Ba3 Bi2 Ca3 Ga1 in P6̄2m was studied in r2SCAN+rVV10, where its net magnetic moment μ equals 0.11 μB per atom.